Calculations on the elementary step Al(Me-amd)Cl2* → AlCl2* + Me-amd* on the Al/Ru-terminated RuAl (110) facet (Me-amd: N,N'-dimethylacetamidinate) with r²SCAN+rVV10//rev-vdW-DF2 (remark: the same calculation in rev-vdW-DF2 missed its lab check; the slab's lower magnetic state isn't used; the top lies below the separated reactants or products) yield a forward barrier Ea,fwd, referenced to the adsorbed reactant of 0.08 eV and a TS energy vs. gas-phase reactant of -2.39 eV.
Calculations on the reaction Rh(CH2CHCHCH2)(Cp)* → Rh(Cp)* + CH2CHCHCH2* on Rh(211) precovered with 7.3 CO per nm² (supercell area of 1.78 nm²) with r²SCAN+rVV10//rev-vdW-DF2 (remark: the same calculation in rev-vdW-DF2 missed its lab check on clean surfaces' barriers; the saddle has no imaginary mode on a rigid slab; a lower path may have been missed; the slab's lower magnetic state isn't used) yield a forward barrier Ea,fwd, referenced to the adsorbed reactant of 0.10 eV and a TS energy vs. gas-phase reactant of -3.52 eV.
Calculations on Ta(CH3)2(NH)Cl2(ads) → Ta(CH3)2Cl2(ads) + NH(ads) on ε-TaN(10-11) (N termination) with optB88-vdW//rev-vdW-DF2 (remark: the same calculation in rev-vdW-DF2 missed its lab check; the barrier may be far too high, as the path may not begin at the reactant's lowest pose; only an estimate, as no saddle converged) yield a forward barrier Ea,fwd, referenced to the adsorbed reactant of 0.61 eV.
Calculations on the reaction Rh(CH2CHCH2)* → Rh* + CH2CHCH2* on Si-terminated MnP-type RhSi(011) (axes b < a < c) precovered with 15.2 Si per nm² (supercell area of 1.58 nm²) with rev-vdW-DF2 (remark: this method missed its lab check on clean surfaces' barriers; the saddle has no imaginary mode on a rigid slab; the surface itself rearranges) yield a forward barrier Ea,fwd, referenced to the adsorbed reactant of 0.49 eV and a reverse activation energy relative to the separately adsorbed products of 0.60 eV.